{"compound": "WMo3S6Se2", "space_group": "P3m1", "system": "neutral molybdenum monovacancy (VMo) (site 3 of 3), 36-atom cell", "method": "PBE+D3(BJ)", "mean outward shift of the defect site's first shell of neighbours [Å]": -0.028, "largest shift of a host atom [Å]": 0.149}
{"compound": "W2MoSi6", "space_group": "Fmmm", "system": "neutral silicon monovacancy (VSi) (next to 3 Mo, 5 Si and 2 W), 27-atom cell", "method": "DFT (PBEsol)", "mean outward shift of the defect site's first shell of neighbours [Å]": -0.006, "largest shift of a host atom [Å]": 0.125}
{"compound": "CoAl", "space_group": "P4/mmm", "system": "neutral Co vacancy, under -0.5% of biaxial strain in the (001) plane, 32-atom cell", "method": "DFT (PBE)", "mean outward shift of the defect site's first shell of neighbours [Å]": -0.064, "largest shift of a host atom [Å]": 0.064}
{"compound": "RuRhGa2", "space_group": "Fm-3m", "system": "neutral gallium on the ruthenium site (GaRu), 32-atom cell", "method": "DFT (PBEsol)", "mean outward shift of the defect site's first shell of neighbours [Å]": 0.095, "largest shift of a host atom [Å]": 0.095}
{"compound": "YNbO4", "space_group": "P2/c", "system": "neutral yttrium monovacancy (VY), 24-atom cell", "method": "DFT (PBEsol)", "mean outward shift of the defect site's first shell of neighbours [Å]": 0.166, "largest shift of a host atom [Å]": 0.322}
{"compound": "Li2ZnVO4", "space_group": "P-6m2", "system": "neutral lithium monovacancy (v_Li), 32-atom cell", "method": "DFT (PBE)", "mean outward shift of the defect site's first shell of neighbours [Å]": 0.077, "largest shift of a host atom [Å]": 0.232}
{"compound": "TlGaSe2", "space_group": "P-6m2", "system": "neutral thallium on the gallium site (TlGa), 32-atom cell", "method": "PBE+D3(BJ)", "mean outward shift of the defect site's first shell of neighbours [Å]": 0.190, "largest shift of a host atom [Å]": 0.366}
{"compound": "SiC", "space_group": "P63/mmc", "system": "neutral Si-on-C antisite, 36-atom cell", "method": "DFT (PBEsol)", "mean outward shift of the defect site's first shell of neighbours [Å]": 0.176, "largest shift of a host atom [Å]": 0.185}
{"compound": "TiTaAl6", "space_group": "Cmmm", "system": "neutral Al vacancy (site 2 of 3), 32-atom cell", "method": "DFT (PBEsol)", "mean outward shift of the defect site's first shell of neighbours [Å]": -0.046, "largest shift of a host atom [Å]": 0.155}
{"compound": "TiNb7N8", "space_group": "Pmm2", "system": "neutral nitrogen monovacancy (VN) (site 3 of 4), 32-atom cell", "method": "r2SCAN meta-GGA", "mean outward shift of the defect site's first shell of neighbours [Å]": 0.003, "largest shift of a host atom [Å]": 0.037}
{"compound": "Ti2TaNbAl12", "space_group": "Pmmm", "system": "neutral aluminum monovacancy (VAl) (site 1 of 6), 32-atom cell", "method": "r2SCAN meta-GGA", "mean outward shift of the defect site's first shell of neighbours [Å]": -0.024, "largest shift of a host atom [Å]": 0.060}
{"compound": "RuPdZnPb", "space_group": "P4mm", "system": "neutral lead on the ruthenium site (PbRu), 32-atom cell", "method": "DFT (PBEsol)", "mean outward shift of the defect site's first shell of neighbours [Å]": 0.152, "largest shift of a host atom [Å]": 0.226}
{"compound": "MgSb2O6", "space_group": "P42/mnm", "system": "neutral Sb-on-Mg antisite, 36-atom cell", "method": "r2SCAN meta-GGA", "mean outward shift of the defect site's first shell of neighbours [Å]": 0.106, "largest shift of a host atom [Å]": 0.143}
{"compound": "SnSi3", "space_group": "P-3m1", "system": "neutral Sn vacancy, 32-atom cell", "method": "DFT (PBEsol)", "mean outward shift of the defect site's first shell of neighbours [Å]": -0.764, "largest shift of a host atom [Å]": 2.528}
{"compound": "WNi", "space_group": "P4/mmm", "system": "neutral nickel monovacancy (VNi), 32-atom cell", "method": "DFT (PBEsol)", "mean outward shift of the defect site's first shell of neighbours [Å]": -0.009, "largest shift of a host atom [Å]": 0.096}
{"compound": "Mo3ReS8", "space_group": "Pmm2", "system": "neutral rhenium on the molybdenum site (ReMo) (site 1 of 3), 24-atom cell", "method": "PBE+D3(BJ)", "mean outward shift of the defect site's first shell of neighbours [Å]": -0.009, "largest shift of a host atom [Å]": 0.081}
{"compound": "MnNi2In", "space_group": "Fm-3m", "system": "neutral Ni vacancy, 32-atom cell", "method": "DFT (PBE)", "mean outward shift of the defect site's first shell of neighbours [Å]": -0.062, "largest shift of a host atom [Å]": 0.133}
{"compound": "Al5PAs2Sb2", "space_group": "Cm", "system": "neutral arsenic on the aluminum site (AsAl) (next to 3 As and 1 Sb), 30-atom cell", "method": "DFT (PBE)", "mean outward shift of the defect site's first shell of neighbours [Å]": 0.134, "largest shift of a host atom [Å]": 0.155}
{"compound": "Ga4Al3Sb7", "space_group": "Cm", "system": "neutral antimony monovacancy (VSb) (site 5 of 7), 42-atom cell", "method": "DFT (PBEsol)", "mean outward shift of the defect site's first shell of neighbours [Å]": -0.527, "largest shift of a host atom [Å]": 0.837}
{"compound": "Y3ScCu4", "space_group": "Im-3m", "system": "neutral yttrium monovacancy (VY), 32-atom cell", "method": "DFT (PBE)", "mean outward shift of the defect site's first shell of neighbours [Å]": 0.129, "largest shift of a host atom [Å]": 0.214}
{"compound": "SrCuP", "space_group": "P6_3/mmc", "system": "neutral copper on the phosphorus site (CuP), 24-atom cell", "method": "r2SCAN meta-GGA", "mean outward shift of the defect site's first shell of neighbours [Å]": 0.135, "largest shift of a host atom [Å]": 0.135}
{"compound": "TaVC", "space_group": "P3m1", "system": "neutral tantalum on the vanadium site (Ta_V), 27-atom cell", "method": "r2SCAN meta-GGA", "mean outward shift of the defect site's first shell of neighbours [Å]": 0.032, "largest shift of a host atom [Å]": 0.033}
{"compound": "CuAl3", "space_group": "C2/m", "system": "neutral Cu vacancy, 48-atom cell", "method": "r2SCAN meta-GGA", "mean outward shift of the defect site's first shell of neighbours [Å]": -0.001, "largest shift of a host atom [Å]": 0.046}
{"compound": "rock salt SrTe", "space_group": "Fm-3m", "system": "neutral strontium monovacancy (VSr), 32-atom cell", "method": "r2SCAN meta-GGA", "mean outward shift of the defect site's first shell of neighbours [Å]": 0.045, "largest shift of a host atom [Å]": 0.045}